Computed values

Task: estimate the HISS result for SrZn₂SnGe in I4mm, No. 107.
Answer: volume 22.5 Å³/atom

Q: What does PET-MAD-S 1.6+D3(BJ) (machine-learned potential) give for Fr₂TlInI₆ in Fm3̄m, No. 225 (remark: without LO-TO splitting)?
A: The top optical phonon is 135 cm-1.

Task: estimate the r2SCAN result for zinc metatitanate in P1̄, No. 2 (+2% (001) biaxial strain).
Answer: longest distance from O to its first shell of neighbours 2.247 Å and strain normal to the (001) plane -2.186 %

Q: What does optB88-vdW give for HfTe2 in P63mc?
A: The volume is 32.2 Å³/atom.

Task: estimate the PBEsol result for BaGa₅ in P6/mmm, No. 191.
Answer: volume 21.7 Å³/atom

Task: estimate the r2SCAN result for Sn₂GeSi₅ in P3m1, No. 156 (-1.6% (0001) biaxial strain) (remark: without LO-TO splitting).
Answer: top optical phonon 464 cm-1

Task: estimate the MACE-MPA-0 (machine-learned potential) result for In₃AlN₃Sb in R3m, No. 160 (remark: doubtful: the cell is unstable against strain in DFT).
Answer: elastic constant C44 10.67 GPa, Poisson's ratio (Hill average) 0.326, longitudinal speed of sound in a polycrystal 3.847 km/s, transverse speed of sound in a polycrystal 1.953 km/s and elastic Debye temperature 240.5 K

Q: What does r2SCAN give for CdSn₄Te₅ in I4/mmm, No. 139?
A: The density of states within about 0.2 eV of the Fermi level is 0.094 states/eV per atom.

Task: estimate the optB86b-vdW result for WVSiGe₃ in Amm2, No. 38.
Answer: energy of formation -0.11 eV/atom

Q: What does TM give for SnPbGeCSi₈ in P1, No. 1 (remark: doubtful: it includes the strain energy of another functional's geometry)?
A: The energy of mixing from SnPbGe2Si8 and SnPbC2Si8 in the P1 structure is 28.75 meV/atom.

Task: estimate the PBEsol result for RhAs in Pnma.
Answer: energy of formation -0.51 eV/atom

Q: What does vdW-DF2 give for aluminum niobate in P2/c, No. 13?
A: The energy of formation is -3.22 eV/atom.

Task: estimate the HSE06 result for Mg2ScSn in P4/mmm.
Answer: volume 21.7 Å³/atom

Task: estimate the HSE06 result for Hg₃NBr₃ in Pm, No. 6 (in the Hg₃NI₃ lattice).
Answer: mean distance to the nearest neighbour 2.371 Å

Q: What does MACE-MPA-0+D3(BJ) (machine-learned potential) give for GaBNAs in P-6m2 (remark: doubtful: it relaxed to a cell whose proportions differ from the given one's by over 8%)?
A: The volume is 15.1 Å³/atom.

Q: What does LAK give for 2H-niobium disulfide (+2.25% [11̄00]/[0001] shear strain)?
A: The computed band gap is 0.00 eV.
Experiment gives unstrained NbS2 (2H, P63/mmc) a band gap of 0 eV (a metal, no gap).